Simulation summary

Nb2TeSSe2, sheet; DFT (PBE) (remark: doubtful: it includes the strain energy of another functional's geometry); mixing enthalpy ΔH_mix with respect to NbSSe and NbTeSe in the same 2D structure -10.73 meV per atom